{"compound": "titanium gallium carbide Ti6Ga2C", "space_group": "#189", "method": "DFT (r2SCAN)", "DOS at the Fermi level [per eV per atom]": 0.54}
{"compound": "zirconium iridium germanide Zr2Ir2Ge", "space_group": "#15", "method": "DFT (r2SCAN)", "DOS at the Fermi level [per eV per atom]": 0.44}
{"compound": "BaSrTi2OSe2F2", "space_group": "#107", "method": "DFT (r2SCAN)", "DOS at the Fermi level [per eV per atom]": 0.19}
{"compound": "LaRhZn intermetallic", "space_group": "#62", "method": "DFT (r2SCAN)", "DOS at the Fermi level [per eV per atom]": 0.52}
{"compound": "Sc6Zn2ON", "space_group": "#225", "method": "DFT (r2SCAN)", "DOS at the Fermi level [per eV per atom]": 0.38}
{"compound": "calcium copper arsenide CaCu4As2", "space_group": "#166", "method": "DFT (r2SCAN)", "DOS at the Fermi level [per eV per atom]": 0.19}
{"compound": "MgPtZn", "space_group": "P-62m", "method": "DFT (r2SCAN)", "DOS at the Fermi level [per eV per atom]": 0.29}
{"compound": "strontium platinum germanide SrPtGe2", "space_group": "#63", "method": "DFT (r2SCAN)", "DOS at the Fermi level [per eV per atom]": 0.42}
{"compound": "YRh2Zn2", "space_group": "P4/mbm", "method": "DFT (r2SCAN)", "DOS at the Fermi level [per eV per atom]": 0.24}
{"compound": "La4PdIn intermetallic", "space_group": "#15", "method": "DFT (r2SCAN)", "DOS at the Fermi level [per eV per atom]": 0.87}
{"compound": "yttrium palladium oxide Y3PdO", "space_group": "#63", "method": "DFT (r2SCAN)", "DOS at the Fermi level [per eV per atom]": 0.73}
{"compound": "Ba2Pt6ZnGe", "space_group": "C2/m", "method": "DFT (r2SCAN)", "DOS at the Fermi level [per eV per atom]": 0.22}